{"compound": "NbTe2", "space_group": "P-6m2", "system": "sheet, 1 layer", "method": "HSE06+D3(BJ)", "calculated energy gap [eV]": 0.00, "experiment": "bulk NbTe2 (phase not stated): band gap 0 eV (metallic, no gap)"}